DFT results

[Boltzmann equation in r²SCAN+rVV10, with Hg's mass set to 112.4] cubic CaHgSi (space group F-43m), temperature: 300, mass of: Hg, mass: 112.4 (remark: without scattering by electrons): r2SCAN lattice thermal conductivity κ_lat in the b direction at room temperature from the Boltzmann transport equation with one element's mass altered = 1.50 W m⁻¹ K⁻¹, κph ∥ c (300 K, phonon BTE, DFT-r2SCAN, modified mass for one element) = 1.50 W m⁻¹ K⁻¹
[Boltzmann equation in r²SCAN, with Zr's mass set to 47.9] tetragonal ZrTiRu2Rh2Al2 (space group P-4m2), temperature: 300, mass of: Zr, mass: 47.9 (remark: without scattering by electrons): r2SCAN lattice thermal conductivity κ_lat in the b direction at room temperature from the Boltzmann transport equation with one element's mass altered = 22.67 W m⁻¹ K⁻¹, κph ∥ c (300 K, phonon BTE, DFT-r2SCAN, modified mass for one element) = 21.91 W m⁻¹ K⁻¹
[Boltzmann equation in r²SCAN, with N's mass set to 28] hexagonal YNbN2 (space group P63/mmc), temperature: 300, mass of: N, mass: 28.0 (remark: without scattering by electrons): r2SCAN lattice thermal conductivity κ_lat in the b direction at room temperature from the Boltzmann transport equation with one element's mass altered = 39.07 W m⁻¹ K⁻¹, κph ∥ c (300 K, phonon BTE, DFT-r2SCAN, modified mass for one element) = 33.16 W m⁻¹ K⁻¹
[Boltzmann equation in r²SCAN, with Eu's mass set to 87.6] monoclinic Sr2EuMgSi2O8 (space group P21/c), temperature: 300, mass of: Eu, mass: 87.6 (remark: without scattering by spins): r2SCAN lattice thermal conductivity κ_lat in the b direction at room temperature from the Boltzmann transport equation with one element's mass altered = 1.68 W m⁻¹ K⁻¹, κph ∥ c (300 K, phonon BTE, DFT-r2SCAN, modified mass for one element) = 1.61 W m⁻¹ K⁻¹
[Boltzmann equation in r²SCAN, with F's mass set to 58.7] PdF2-type nickel fluoride, temperature: 300, mass of: F, mass: 58.7 (remark: without scattering by spins): r2SCAN lattice thermal conductivity κ_lat in the b direction at room temperature from the Boltzmann transport equation with one element's mass altered = 8.57 W m⁻¹ K⁻¹, κph ∥ c (300 K, phonon BTE, DFT-r2SCAN, modified mass for one element) = 8.57 W m⁻¹ K⁻¹
[Boltzmann equation in r²SCAN, with Li's mass set to 23] hexagonal LiVS2 (lithium vanadium disulfide) (space group P63/mmc), temperature: 300, mass of: Li, mass: 23.0 (remark: without scattering by spins): r2SCAN lattice thermal conductivity κ_lat in the b direction at room temperature from the Boltzmann transport equation with one element's mass altered = 8.98 W m⁻¹ K⁻¹, κph ∥ c (300 K, phonon BTE, DFT-r2SCAN, modified mass for one element) = 3.04 W m⁻¹ K⁻¹
[Boltzmann equation in r²SCAN, with V's mass set to 58.7] trigonal Mg2VO3 (space group P-3m1), temperature: 300, mass of: V, mass: 58.7 (remark: without scattering by spins): r2SCAN lattice thermal conductivity κ_lat in the b direction at room temperature from the Boltzmann transport equation with one element's mass altered = 27.55 W m⁻¹ K⁻¹, κph ∥ c (300 K, phonon BTE, DFT-r2SCAN, modified mass for one element) = 22.37 W m⁻¹ K⁻¹
[Boltzmann equation in r²SCAN, with Pt's mass set to 47.9] orthorhombic BiMnPtO5 (space group Pbam), temperature: 300, mass of: Pt, mass: 47.9 (remark: without scattering by spins): r2SCAN lattice thermal conductivity κ_lat in the b direction at room temperature from the Boltzmann transport equation with one element's mass altered = 3.86 W m⁻¹ K⁻¹, κph ∥ c (300 K, phonon BTE, DFT-r2SCAN, modified mass for one element) = 4.50 W m⁻¹ K⁻¹